First-principles data

We ran HSE06 hybrid DFT on the (11-20) face of NiCuAl3 (R3m) (4.2 Å thick layer) and found that its computed bandgap is 0.00 eV.

When the (11-20) face of RbLuO2 (P63/mmc) (8.5 Å thick layer) is calculated with vdW-DF-C09, the electron affinity (EA) is 0.60 eV.

We ran PBEsol+D3(BJ) on a 2D slab of SnGeS2Se2 (Cm) (1-layer) and found that its harmonic mean of the directional hole effective masses is 0.459 m_0.

When Ga substituting for Pt in fluorite-type PtSn2 (Fm-3m) (1 in 8) is calculated with r2SCAN meta-GGA (remark: doubtful), the substitution energy E_sub is 2.31 eV.

We ran r2SCAN meta-GGA on the (110) surface of Y3CoTe (P21/m) (10.4 Å film) and found that its γ_surf is 1.15 J/m^2.

We ran M05 on GaB5P6 (Cm) and found that its computed maximum gap around the Fermi energy is 1.788 eV and its computed gap between the highest occupied and lowest unoccupied levels is 1.788 eV.

We ran r2SCAN meta-GGA on a neutral Cr-on-W antisite in WCrMn4 (F-43m) (24-atom cell) and found that its electronic density of states near the Fermi level (within about 0.4 eV) is 1.312 states/eV per atom.

We ran r2SCAN meta-GGA on AgF2H (R-3m) and found that its computed bandgap is 1.93 eV.

We ran SG4 on the (100) face of LaRhNiSnSb (P4/nmm) (6.6 Å thick layer) (remark: doubtful) and found that its electronic density of states near the Fermi level (within about 0.2 eV) is 0.812 states/eV per atom.

We ran DFT (PBEsol) on BaSrIrGa (R3m) and found that its Debye temperature (elastic) is 111.5 K.

When the Bi_As⁰ defect in Sc4PAsBi2 (P2/m) (supercell of 32 atoms) is calculated with vdW-DF3-opt1, the electronic density of states near the Fermi level (within about 0.4 eV) is 0.326 states/eV per atom.

When the Vac_N⁰ defect (site 4 of 4) in Y6ScAlN8 (P2/m) (pure-element reservoirs, 32-atom supercell) is calculated with OFR2 (remark: doubtful: it includes the strain energy of another functional's geometry), the formation energy E_f is 3.96 eV.

When SnSi3C (C2/m) is calculated with DFT (PBEsol), the a-axis length is 5.642 Å, the b-axis lattice constant is 3.257 Å and the unit cell dimension c is 18.65 Å.

We ran HSE06 hybrid DFT on the Mo_Ti defect (site 1 of 2) in HfTi2Cr2N5 (R3m) (1 of 8 replaced) and found that its total spin moment m_s of the cell is 20.55 μB and its highest spin magnetic moment among all atomic sites is 2.525 μB.

We ran DFT (PBEsol) on the Bi_Ac⁰ defect in Na2AcBiSe4 (P2/m) (supercell of 32 atoms) and found that its computed maximum gap around the Fermi energy is 1.394 eV and its computed gap between the highest occupied and lowest unoccupied levels is 1.394 eV.

When the As_Se defect in K2PbSSe (P-1) (1 of 6 replaced) is calculated with DFT (PBEsol) (remark: doubtful: it relaxed to a cell whose proportions differ from the given one's by over 8%), the total spin moment m_s of the cell is 0.993 μB and the highest spin magnetic moment among all atomic sites is 0.276 μB.

When the (10-10) face of Sc2Co3Ga (P63/mmc) (4.3 Å thick layer) is calculated with DFT (PBEsol), the electron work function is 3.38 eV.

We ran MS2 on the Nb_Te defect in PdTe2O5 (C2/c) (1 of 8 replaced) (remark: doubtful: it includes the strain energy of another functional's geometry) and found that its substitution energy E_sub is -3.23 eV.

When the Sb_Si defect in alpha-Ti3C2Si (1 of 8 replaced) is calculated with HSE06 hybrid DFT (remark: doubtful: it includes the strain energy of another functional's geometry), the substitution energy E_sub is 0.48 eV.

When the (11-20) surface of FeIr2 (P-3m1) (6.7 Å film) is calculated with MGGAC, the electron work function is 4.45 eV.

We ran r2SCAN meta-GGA on the Vac_As⁰ defect in Cs2AsTe3 (P21/c) (pure-element reservoirs, 24-atom supercell) and found that its formation energy E_f is 0.70 eV.

When TaCoAl2 (P4/mmm) is calculated with DFT (PBEsol) (remark: without LO-TO splitting), the highest Γ-point phonon frequency is 388 cm⁻¹.

We ran r2SCAN meta-GGA on Ru2IrCo2 (R3m) (remark: doubtful) and found that its formation energy from the elements is 0.16 eV atom⁻¹.

When CuAg4Au3Al (Cm) is calculated with r2SCAN meta-GGA, the electronic density of states near the Fermi level (within about 0.4 eV) is 0.272 states/eV per atom and the excess enthalpy over a mechanical mixture of Cm Ag4Au4Al and Cm Cu4Ag4Al is -21.28 meV atom⁻¹.